crystal & space group & method & remark & enthalpy of formation [eV atom⁻¹] \\
\hline
Ba2Mg6In & C2/m & DFT-PBEsol & - & -0.12 \\
Ni3Sb2As2 & P21/c & DFT-PBEsol & - & -0.25 \\
Al2FeSc & P4/mmm & PET-OMat-S (machine-learned potential) & doubtful: it relaxed to a cell whose proportions differ from the given one's by over 8% & -0.36 \\
ZrSb & Cmcm & DFT-HSE06 & doubtful: it includes the strain energy of another functional's geometry & -0.86 \\